Simulation summary

rock-salt SrO with 2 Mg for Sr in 16 formula units, one quasi-random cell, stress-free, space group Cm, pseudocubic axes a ≤ b ≤ c, single domain at 0 K and fixed strain
functional: GGA-PBEsol
remark: not checked against measurements; the cell is polar, so this may be a frozen ferroelectric's response
permittivity between fields of ±1 MV/cm (along a): 50.0
polarization induced by 1 MV/cm (along a, in the stiffer sense): 4.02 μC/cm²
energy density stored at 1 MV/cm (along a, in the stiffer sense): 1.70 J/cm³
polarization induced by 1 MV/cm (along a, in the softer sense): 4.65 μC/cm²
energy density stored at 1 MV/cm (along a, in the softer sense): 2.02 J/cm³

CaTiO3 (perovskite, 8 f.u.) with 1 In-for-Ti and 1 Nb-for-Ti substitutions, lowest arrangement found, stress-free, space group P1, pseudocubic axes a ≤ b ≤ c, single domain at 0 K and fixed strain
functional: LDA
remark: the same calculation in r2SCAN+rVV10 missed its lab check; the cell is polar, so this may be a frozen ferroelectric's response; r2SCAN+rVV10 overestimates undoped CaTiO3's permittivity
permittivity between fields of ±1 MV/cm (along a): 128
polarization induced by 1 MV/cm (along a, in the stiffer sense): 10.09 μC/cm²
energy density stored at 1 MV/cm (along a, in the stiffer sense): 4.48 J/cm³
polarization induced by 1 MV/cm (along a, in the softer sense): 12.42 μC/cm²
energy density stored at 1 MV/cm (along a, in the softer sense): 5.29 J/cm³

rutile TiO2 codoped with 4 Zn_Ti and 8 Sb_Ti per 12 f.u., lowest arrangement found, stress-free, space group P42/mnm, the ideal rutile cell's axes a ≤ b, single domain at 0 K and fixed strain
functional: r2SCAN+rVV10 with PBEsol's Born charges and ε∞
remark: this method missed its lab check; undoped rutile TiO2 comes out much too soft
permittivity between fields of ±1 MV/cm (along b): 13.0
polarization induced by 1 MV/cm (along b): 1.07 μC/cm²
energy density stored at 1 MV/cm (along b): 0.54 J/cm³